Calculated properties

TlBe2NpCl8 [R-3] | hybrid DFT (HSE06) | calculated band-gap energy 3.84 eV
CaIn4Ga2 [P4/nbm] | DFT (r2SCAN) | smallest gallium–gallium separation d_min 2.44 Å | In–Ga nearest-neighbor distance 2.79 Å | Ca–In nearest-neighbor distance 3.37 Å
BaCa4Co2N4 [P4/ncc] | DFT (r2SCAN) | avg. Bader vol. (Ba) 29.5 Å³ | avg. Bader vol. (Ca) 14.1 Å³ | avg. Bader vol. (Co) 22.3 Å³ | avg. Bader vol. (N) 19.7 Å³
WPd2Au [R-3m] | DFT (r2SCAN) | reflectivity (450 nm) 58 % | reflectivity (550 nm) 58 % | reflectivity (633 nm) 63 % | reflectivity (650 nm) 64 %
BaAl4O7 [Pnma] | DFT (r2SCAN) | splitting of the top two valence bands 0.00 eV
BaAlSn [P-6m2] | DFT (r2SCAN) | free-carrier plasma frequency 3.38 eV | Fermi velocity vF (rms) 5.67 ×10⁵ m/s | interconnect figure of merit ρλ 24.9 ×10⁻¹⁶ Ω m² | smallest principal plasma frequency 2.33 eV | ωp,max 3.80 eV | product of bulk resistivity and mean free path (ρ0λ) along the optimal axis 20.1 ×10⁻¹⁶ Ω m²
Ba2NiCoN2 [Pmmm] | DFT (r2SCAN) | barium 5d density of states at the Fermi energy per eV per barium atom 0.14 | nickel 3d density of states at the Fermi energy per eV per nickel atom 0.64 | cobalt 3d density of states at the Fermi energy per eV per cobalt atom 0.21 | nitrogen 2p density of states at the Fermi energy per eV per nitrogen atom 0.21
VO(PO4) [P4/n] | r2SCAN+rVV10 shifted to the HSE06 gap | ordinary refractive index at 589 nm 2.17 | refractive index n in the crystallographic c direction at λ = 589 nm 2.06
HoHg3 [P63/mmc] | DFT (r2SCAN) | bulk modulus B0 72 GPa
Ba2VCl6 [P21/c] | r2SCAN+U+rVV10 | largest on-site spin moment (sphere-integrated) 2.47 μB | splitting between spin-up and spin-down bands averaged over the top 1 eV of filled states 0.001 eV | mean spin-splitting energy over the first 1 eV of the unoccupied bands 0.018 eV | altermagnetic stabilisation energy, min E_other − min EAM 0.1 meV per magnetic atom
Mg3AgZn8 [R3m] | DFT (r2SCAN) | volume-specific absorption cross-section σ_abs/V of a small sphere in H₂O (400–700 nm) 6.8 μm²/μm³ | volume-specific absorption cross-section σ_abs/V of a small sphere in H₂O (700–1350 nm) 2.7 μm²/μm³
CuAgAu [P21/m] | DFT (r2SCAN) | colour parameter L* 85 | CIELAB red-green coordinate a* 3 | color parameter b* 10 | colour coordinate C* (CIELAB) 11